Calculated properties

We ran r2SCAN+rVV10//rev-vdW-DF2 on Al(CH3CH(CH2)CH3)(acac) adsorbed on Al-terminated NiAl(100) (acac: acetylacetonate) (remark: the same calculation in rev-vdW-DF2 missed its lab check) and found that its ΔE$_{f}$ [Al(s), CH$_{4}$(g), H$_{2}$O(g), H$_{2}$(g) reference] is 3.57 eV.
We ran HISS on V_O near the orthorhombic HfO$_{2}$(100)/amorphous SiO$_{2}$ interface (0.3 Å into the orthorhombic HfO2 from interface 2, at a site bonded to 2 Hf + 1 Si, Fermi level at the VBM of orthorhombic HfO2, against O2 molecules) (remark: one site in one model; the defect moves or rebonds away from this site; not converged with the cell's size; not checked against measurements) and found that its E$_{f}$ (q = +2) is -2.98 eV.
We ran HSE06 on interstitial hydrogen near the interface between SiO$_{2}$ and Si(111) (d = 3.4 Å from interface 1 into the a-SiO$_{2}$, q = +1: bonded to 1 O, q = -1: bonded to 1 Si, Fermi level at the valence-band maximum of Si, relative to H$_{2}$ molecules) (remark: one site in one model; includes a wider rearrangement of the stack; its rebonding leaves an atom further out short of a bond; not checked against measurements) and found that its E$_{f}$ (q = -1) is 2.67 eV.
We ran HSE06 on the V_O+H complex in a-InHfO with In:Hf = 5:1 (mean over 6 sites with 4 In around the site, Fermi level at the conduction band minimum, against ½O2 and ½H2) (remark: a learned potential made the glass; not checked against measurements) and found that its E$_{f}$ (q = +1) is 3.12 eV.
When Ga substituting for As near the interface of Al$_{2}$O$_{3}$ with As-terminated GaAs(001) (1.5 Å into the GaAs from interface 2, the lower As-terminated (001) face of GaAs against Al2O3, at a site bonded to 1 Al + 1 As + 2 Ga, Fermi level at the VBM of GaAs, against α-Ga and grey As) is calculated with HISS (remark: one site in one model; includes a wider rearrangement of the stack; a hybrid's energy for a metal is a doubtful reference; not checked against measurements), the E$_{f}$ (q = 0) is 1.18 eV.
When interstitial H near the interface of Si3N4 on the polar faces of GaN (1.0 Å into the amorphous Si3N4 from interface 1, the Ga face, (0001), of GaN against Si3N4, bonded to 1 N at charge +1, bonded to 1 Si at charge -1, Fermi level at the VBM of GaN, against H2 molecules) is calculated with r²SCAN (remark: one site in one model; not checked against measurements), the E$_{f}$ (q = +1) is -2.02 eV.
We ran rev-vdW-DF2 on CH$_{3}$C(C)C(C)CH$_{2}$/RuAl(110) with mixed Al/Ru termination (remark: this method missed its lab check) and found that its formation energy referenced to gas-phase CH$_{4}$ and H$_{2}$ is 5.93 eV.
We ran HISS on Ga on As's site near the interface of Al2O3 on cation-terminated In0.5Ga0.5As(001) (7.9 Å into the In0.5Ga0.5As from interface 2, the lower cation-terminated (001) face of In0.5Ga0.5As against Al2O3, at a site bonded to 2 Ga + 2 In, Fermi level at the VBM of In0.5Ga0.5As, against α-Ga and grey As) (remark: one site in one model; a hybrid's energy for a metal is a doubtful reference; not checked against measurements) and found that its E$_{f}$ (q = +1) is 2.47 eV, its E$_{f}$ (q = 0) is 2.50 eV, its E$_{f}$ (q = -1) is 3.02 eV and its E$_{f}$ (q = -2) is 3.95 eV.
When Zr(MeCp)2(CH3) adsorbed on Al-terminated D023-ZrAl3(110) is calculated with r2SCAN+rVV10//rev-vdW-DF2 (remark: the same calculation in rev-vdW-DF2 missed its lab check; some starts fell apart, so it may be short-lived), the formation energy relative to Zr(s), CH$_{4}$(g) and H$_{2}$(g) is 11.31 eV.
When cyclo[CCHCHCHCH] adsorbed on Ni-terminated δ-Ni2Si(100) (axes b < a < c) precovered with 15.3 Si per nm² (1.05 nm² cell) is calculated with optB88-vdW//rev-vdW-DF2 (remark: the same calculation in rev-vdW-DF2 missed its lab check on clean surfaces), the formation energy referenced to gas-phase CH$_{4}$ and H$_{2}$ is 5.57 eV and the adsorption energy relative to that on the clean surface (positive = destabilized) is 0.06 eV.
When N_O near the a-HfO$_{2}$/a-InGa$_{3}$Zn$_{2}$O$_{8}$ interface (0.1 Å into the amorphous InGa3Zn2O8 from interface 1, at a site bonded to 2 Hf + 1 In, Fermi level at the VBM of amorphous InGa3Zn2O8, against N2 molecules and O2 molecules) is calculated with HSE06 (remark: one site in one model; includes a wider rearrangement of the stack; not converged with the cell's size; not checked against measurements), the E$_{f}$ (q = +5) is -8.93 eV, the E$_{f}$ (q = +4) is -6.98 eV, the E$_{f}$ (q = +3) is -4.51 eV, the E$_{f}$ (q = +2) is -1.59 eV and the E$_{f}$ (q = -1) is 7.21 eV.
We ran optB88-vdW//rev-vdW-DF2 on N atom adsorbed on Ir(111) at a N precoverage of 5.8 nm⁻² (supercell area of 1.03 nm²) (remark: the same calculation in rev-vdW-DF2 missed its lab check on clean surfaces) and found that its formation energy referenced to gas-phase NH$_{3}$ and H$_{2}$ is 1.42 eV and its adsorption energy relative to that on the clean surface (positive = destabilized) is 0.91 eV.